DFT results

Calculations on CsBr2 (I4/mmm) with r2SCAN+rVV10 yield a magnetic moment of 0.00 Bohr magnetons per atom.